orthorhombic TiMoN in Imma | HSE06 | elastic Debye temperature 549.6 K
rhombohedral Na2ScO6I in R-3 | PBEsol | elastic Debye temperature 558.8 K
K2Al2Po3Te in Fmm2 | PET-MAD-S 1.6 (machine-learned potential) | elastic Debye temperature 160.9 K
monoclinic Sr3WO6 in C2/m | PET-OMat-S (machine-learned potential) | elastic Debye temperature 338.6 K
orthorhombic TaMo2 in Cmcm | PBEsol | elastic Debye temperature 394.4 K
Lu2AlSn3O6 in C2/m | PBEsol | elastic Debye temperature 352.2 K
rhombohedral GeHfO3 in R3m | r2SCAN | elastic Debye temperature 369.5 K
orthorhombic TaNbBi2O10 in Amm2 | HISS | elastic Debye temperature 267.9 K
Ge7C3 in Imm2 | PET-MAD-S 1.6 (machine-learned potential) | elastic Debye temperature 456.4 K
tetragonal CaMg2NBi in P4/mmm | r2SCAN | elastic Debye temperature 397.6 K
Sn2GeSi in P3m1 | PBEsol | elastic Debye temperature 251.4 K
tetragonal La4SnSe2S in I4/mmm | PET-OMat-S (machine-learned potential) | elastic Debye temperature 243.9 K
tetragonal CoGa2 in P4/mmm | MACE-MPA-0 (machine-learned potential) | elastic Debye temperature 397.8 K
CaPtAuIn in R3m | PBEsol | elastic Debye temperature 190.8 K
Mg4Zn4S7Se in P3m1 | PBEsol | elastic Debye temperature 317.7 K
trigonal In2Al4N5P in P3m1 | PBEsol | elastic Debye temperature 502.1 K
BaCaPH in P63mc | PBEsol | elastic Debye temperature 256.3 K
rhombohedral HfNbBN in R3m | PBEsol | elastic Debye temperature 565.6 K
rhombohedral BaB2PbO6 in R-3 | PBEsol | elastic Debye temperature 340.8 K
orthorhombic Rb4AuBr3 in Cmmm | PBEsol | elastic Debye temperature 122.6 K
hexagonal KLaPo2 in P63/mmc | PBEsol | elastic Debye temperature 141.0 K
tetragonal Cu2CdSiSe4 in I-42m | PBEsol | elastic Debye temperature 257.1 K
orthorhombic TaNb2Ag6In3 in Cmmm | PBEsol | elastic Debye temperature 221.0 K
tetragonal MoCu2 in I4/mmm | PBEsol | elastic Debye temperature 391.2 K
tetragonal CrRh4CuGa2 in P4/mmm | PBEsol | elastic Debye temperature 389.3 K
orthorhombic CdPbSTe in Pmm2 | HSE06 | elastic Debye temperature 162.6 K
triclinic Cs2Na2ZrS3Se in P1 | PBEsol | elastic Debye temperature 126.7 K
CsH2PO3S in Cm | PBEsol | elastic Debye temperature 266.8 K
rhombohedral YScSb2 in R-3m | PBEsol | elastic Debye temperature 280.9 K
hexagonal MgGa2 in P6/mmm | PBEsol | elastic Debye temperature 195.8 K
Sn2Si5C in Cmm2 | PET-MAD-S 1.6 (machine-learned potential) | elastic Debye temperature 419.6 K
cubic MgGdCu2 in Fm-3m | r2SCAN | elastic Debye temperature 228.5 K